Zn5TiSb in P4/mmm, #123 by PET-OMat-S (machine-learned potential) (remark: without LO-TO splitting) -> highest-frequency Γ mode without LO–TO splitting 238 1/cm
ordered Cd0.25Zn0.75S0.75Te0.25 in Cm, #8 by r2SCAN -> V/N 23.1 A^3/atom
ordered Cd0.5Hg0.25Zn0.25Se in Cm, #8, biaxially strained by +1.6% in the (001) plane by B3PW91 -> computed VBM–CBM gap 1.29 eV
HfBaTe3 in R-3c, #167 by PBEsol -> E_form -1.11 eV per atom